Calculated properties

Compound  Symmetry  System  Method  Remark  Result
clean (111) surface of copper  -  (cyclopentadienyl)tris(dimethylamido)hafnium adsorbed on a full inhibitor layer of butyl(dimethylamino)dimethylsilane (bound by SiMe2(nBu)(NMe2) → SiC8H20N* + ½ H2; 1.3 per nm²), less one molecule per cell,, 1.48 nm² supercell, gas pressure 10 Pa  transition-state theory on r²SCAN+rVV10  not checked against measurements; with estimated vibrations  base-10 logarithm of the equilibrium fractional coverage of the intact adsorbate at 250 °C, without reactions -3.8
amorphous InGaZnO4 of low density (5.53 g/cm³)  -  O atom (bonded to 2 Ga and 1 Zn at 1.82 to 1.96 Å), defect-free, quenched sample 8  HSE06 on r²SCAN geometries  such values missed their lab check; a learned potential made the glass  NQCC C_Q for ¹⁷O 4.47 MHz
clean TiN(100)  -  reaction Hf(MeCp)2Me(OMe) → C14H19HfO* + H* (by C-H scission, with the H going to the surface's N; Hf(MeCp)2Me(OMe) = methoxo(methyl)bis(methylcyclopentadienyl)hafnium), 1.16 nm² supercell, gas pressure 10 Pa  transition-state theory on r²SCAN+rVV10  this method missed its lab check on sticking probabilities; the product can fall back, so it assumes a further step that takes 1 s; with estimated vibrations  log₁₀ of the net reaction rate per surface site (s⁻¹) at 150 °C, side reactions ignored -11.0; log₁₀ of the net reaction rate per surface site (s⁻¹) at 250 °C, side reactions ignored -12.1; log₁₀ of the net reaction rate per surface site (s⁻¹) at 350 °C, side reactions ignored -12.9; log₁₀ of the net reaction rate per surface site (s⁻¹) at 450 °C, side reactions ignored -13.4
L11 PtCu  R-3m  -  LAK  not checked against measurements  Sharvin conductance per unit area through the (0001) plane 0.496 ×10¹⁵ S/m²; Sharvin conductance per unit area through the (10-10) plane 1.00 ×10¹⁵ S/m²; Sharvin conductance per unit area through the (11-20) plane 1.04 ×10¹⁵ S/m²; Sharvin conductance per unit area through the (10-11) plane 1.01 ×10¹⁵ S/m²; mean ballistic G/A, averaged over all planes 0.905 ×10¹⁵ S/m²
pristine molybdenum (110) substrate  -  O atom (in C5O5W; bonded to C, and to Mo of the surface) of the adsorbed product of the step W(CO)6 → W(CO)5* + CO*, adsorption density 0.89 nm⁻²  r²SCAN ΔSCF on r²SCAN+rVV10 geometries  its lab check passed, but had no case like this; the product may have lower forms  O 1s binding energy (referenced to the Fermi level, calibrated to one measured line) 530.74 eV
atomic F adsorbed on bare rutile TiO2(110)  -  coverage 0.87 per nm²  r²SCAN+rVV10  a self-trapped state could be lower; the gap nearly closes, so it's sensitive to the cell and method  shortest F(adsorbate)-Ti(surface) bond length 1.75 angstrom
Ru(CO)3(a) → Ru(CO)2(a) + CO(a) on the ruthenium (10-11) surface  -  -  r²SCAN+rVV10//rev-vdW-DF2  the same calculation in rev-vdW-DF2 missed its lab check; a ligand is bound by another atom than usual; the barrier may be too low, as DFT didn't follow the whole path; an earlier saddle may be higher  energy barrier for the surface reaction from the adsorbed initial state 0.02 eV
Σ61 (650)[001] symmetric tilt grain boundary in diamond-cubic Si  -  -  DFT-r2SCAN  not checked against measurements; may depend on the cell's size  grain-boundary energy, γ_GB 0.597 J/m^2; boundary excess volume V_xs per unit area -0.02 angstrom
gaseous Zn(OEt)  -  name: ethoxozinc  binary-encounter-Bethe (BEB) theory on Hartree-Fock orbitals with an ωB97M-V threshold  not checked against measurements  total ionisation cross section σ_ion for 70 eV electrons 9.72 Å²; total ionisation cross section σ_ion for 100 eV electrons 9.69 Å²; total ionisation cross section σ_ion for 200 eV electrons 8.15 Å²; total ionisation cross section σ_ion for 500 eV electrons 5.16 Å²; total ionisation cross section σ_ion for 1000 eV electrons 3.26 Å²
O vacancy in amorphous SiO2 stack with TiN(001) electrodes and 1.7 extra O per nm²  -  amorphous SiO2 region, 3.9 Å away from the last atomic plane of the electrode at interface 1, bonded to 2×Si, 8.6×10¹³ cm⁻²  LAK  one site in one model; not checked against measurements  defect formation energy at the electrode Fermi level, referenced to O2 molecules 5.63 eV; scavenging energy of this site's O into the electrode onto an inner N site, the displaced N moving towards or into the interface (negative if favorable) 3.43 eV; gettering energy of this site's O at pre-existing N vacancies in the electrode (negative = favorable) 1.11 eV; ΔE_seg of O from this site to the nearer interface (negative = favourable) 1.64 eV
orthorhombic antipolar ZrO2 (space group No. 61, Pbca) containing germanium on 6.25% of its cation sites  -  epitaxial constraint: polar phase (001), biaxial strain -3%, orientation of lowest energy for this phase, 1 SQS, Zr30Ge2O64  DFT (LDA)  not checked against measurements  short lattice constant of the pseudocubic cell 4.848 angstrom; intermediate pseudocubic lattice parameter 5.071 angstrom; length of the longest pseudocubic cell edge 5.219 angstrom
a-Al2O3 with a surface OH coverage of 7.2 per nm²  -  reaction Ru(PhEt)(Et-chd) → Ru(PhEt)* + Et-chd (Ru(PhEt)(Et-chd) = (1-ethyl-1,4-cyclohexadiene)(ethylbenzene)ruthenium), surface cell area 1.11 nm²  HSE06-D3(BJ)//r²SCAN+rVV10  not checked against measurements; one patch of a glass that a learned potential made; the slab has a lower form  ΔE, separated reactants → separated products 1.56 eV
SiO2(101) surface (α-cristobalite) bearing 4.9 OH/nm² as single silanols  -  reaction O-InMe2* + O3 → O-InMe(CH2-OOOH)* (oxidant's insertion; following O-H* + InMe3 → O-InMe2* + CH4; the grafted In is bonded to one O and one OH of the surface), 1.63 nm² supercell  rev-vdW-DF2//r²SCAN+rVV10  not checked against measurements  energy change on going from the separated reactants to the product -1.81 eV; reaction energy ΔE, separated reactants → product, at the most favorable site found -2.10 eV
a Si dangling bond (backed by two N and one O) near the interface of Si4O5N2 on Si(001)  -  1.9 Å into the amorphous Si4O5N2 from interface 1, total charge 0, reaction: Si• + H2O → Si-OH + H  DFT-r2SCAN  one path at one site in one model; an end point may not be fully relaxed; the path dips below its start; not checked against measurements  reaction energy ΔE_r (E_FS − E_IS) -0.03 eV
cubic ReO3  Pm-3m  relaxed using the r2SCAN functional  r²SCAN+SOC + Boltzmann transport with a constant mean free path  not checked against measurements  Δρ_⊥/ρ_0 (orbital, averaged over three axes, Bλ = 100 T·nm) 0.23 %; Δρ_⊥/ρ_0 (orbital, averaged over three axes, Bλ = 1000 T·nm) 11 %; longitudinal orbital MR (three-axis average, field × mean free path = 100 T nm) 0.030 %; longitudinal orbital MR (three-axis average, field × mean free path = 1000 T nm) 0.91 %
ferroelectric orthorhombic HfO2  -  nickel hopping between interstitial positions, path: the lowest for long-range travel along one line, charge 0  DFT-HSE06  not checked against measurements  diffusion energy barrier 0.94 eV; migration volume (positive if pressure raises the barrier) 5.0 Å3; strain derivative of the migration barrier for biaxial strain in the (001) plane (tensile positive) -127 meV/%; change in migration barrier per unit tensile strain, uniaxial stress along [100] -86 meV/%
vacancy of S in free-standing monolayer MoS2 (2H) under 2% biaxial compression  -  -  r²SCAN+rVV10  -  stable charge state at midgap Fermi level 0.00 e
aqueous conversion of [WO2Cl(OH)2(H2O)]⁻ (distorted octahedral, singlet) to [WO3Cl]⁻ (tetrahedral, singlet)  -  water gained or lost referenced to the liquid  ωB97M-V/SMD//B3LYP-D4 with no outer waters  not checked against measurements  ΔG°(25 °C) 10.4 kJ mol⁻¹
an isolated pair of neutral He and Xe atoms  -  lowest electronic state found, the interaction energy over the bare nuclei's repulsion  scalar-relativistic r²SCAN  this method missed its lab check on noble gases' repulsion below 80 eV  interatomic screening function at 0.1 Å separation 0.464; interatomic screening function at 0.125 Å separation 0.402; interatomic screening function at 0.15 Å separation 0.354; interatomic screening function at 0.2 Å separation 0.283; interatomic screening function at 0.25 Å separation 0.227; interatomic screening function at 0.3 Å separation 0.182
AlN (wurtzite), Cr content 4.17% of cation sites  -  cell and ions relaxed to zero stress, one Al46Cr2N48 SQS cell, single ferroelectric domain  r²SCAN+rVV10  not checked against measurements  piezoelectric tensor component e33 1.63 C/m2; piezoelectric tensor component e31 -0.61 C/m2; piezoelectric tensor component e15 -0.27 C/m2; e31,eff of a substrate-clamped thin film -1.13 C/m2
CHC* on Ir(211)  -  supercell area of 1.09 nm²  r²SCAN+rVV10//rev-vdW-DF2  -  average formation energy per adsorbate at a coverage of 0.9 nm⁻², relative to gas-phase CH4 and H2 1.58 eV; average formation energy per adsorbate at a coverage of 2.7 nm⁻², relative to gas-phase CH4 and H2 1.62 eV; average formation energy per adsorbate at a coverage of 3.7 nm⁻², relative to gas-phase CH4 and H2 1.86 eV; average formation energy per adsorbate at a coverage of 5.5 nm⁻², relative to gas-phase CH4 and H2 2.18 eV; average formation energy per adsorbate at a coverage of 6.4 nm⁻², relative to gas-phase CH4 and H2 2.40 eV; average formation energy per adsorbate at a coverage of 7.3 nm⁻², relative to gas-phase CH4 and H2 2.58 eV
Cu_2/β-Si3N4(10-10), NH2 density 4.5 nm⁻², NH density 4.5 nm⁻²  -  most stable structure located, not reacted with the substrate  HSE06+D3(BJ)//r²SCAN+rVV10  the same calculation in r2SCAN+rVV10 missed its lab check; may include a change of the surface itself  E_b/n relative to isolated adatoms (positive = attractive) 0.93 eV; energy required to detach a single atom from the cluster onto the bare surface as an isolated adatom 1.87 eV; cluster binding energy per atom with respect to atoms in vacuum (> 0 if bound) 1.92 eV
adsorbed HI on clean RuAl(110)  -  intact molecule, surface coverage 1.00 nm^-2  r²SCAN+rVV10  at best metastable, as a reacted form is lower in r2SCAN+rVV10  surface deformation energy 0.11 eV; adsorbate preparation energy 0.04 eV; interaction energy of the deformed adsorbate and surface -1.07 eV; change in nonlocal dispersion energy on adsorption -0.27 eV; change in zero-point energy upon adsorption 0.03 eV; highest harmonic vibrational frequency of the adsorbate 1869 cm-1
free-standing ZrO2 slab (parent phase: monoclinic P21/c, orientation: (110), cation layers: 8)  -  with 4 adsorbed H2O per face in a 39 Å² surface unit cell  r²SCAN+rVV10  not checked against measurements  bond length averaged over cation layer 1 as counted from each of the two surfaces 2.141 angstrom; bond length averaged over cation layer 2 as counted from each of the two surfaces 2.143 angstrom; bond length averaged over cation layer 3 as counted from each of the two surfaces 2.144 angstrom; bond length averaged over cation layer 4 as counted from each of the two surfaces 2.145 angstrom